First-principles data

Crystal	Space group	System	Functional	Remark	Result
HgMoO4	#15	+2.4% [100] uniaxial strain	PET-OMat-S (machine-learned potential)	-	energy difference ΔE with respect to the unstrained lattice 3.380 meV per atom; stress along the uniaxial loading direction (positive for tension) 3.202 GPa
BeZn3O4	#115	-	r²SCAN+D3(BJ)	without LO-TO splitting	top zone-centre optical mode 794 cm-1
LaYAl2In2	#164	-	PET-OMAD-S (machine-learned potential)	without LO-TO splitting	top zone-centre optical mode 306 cm-1
In3AlP3As	Amm2	+2.4% biaxial strain in the (010) plane, other dimensions held	CHGNet 0.3.0 (machine-learned potential)	-	energy difference ΔE with respect to the unstrained lattice 8.090 meV per atom; average in-plane stress (tensile positive) 2.055 GPa
ZnHg3Se2Te2	Cmm2	-	DFT-LDA	-	volume per atom 28.8 Å3/atom
ZrIn2Ga	I4/mmm	at 0.5 GPa	DFT-LDA	-	DOS within ~0.2 eV of E_F 0.290 states/eV per atom; mean Fermi speed 7.383 10⁵ m/s
Si3Se4	Pbam	-0.8% uniaxial strain along [010]	DFT (PBEsol)	-	stress along the uniaxial loading direction (positive for tension) -0.881 GPa
In5GaAs6	#157	-	DFT (PBEsol)	-	volume per atom 27.2 Å3/atom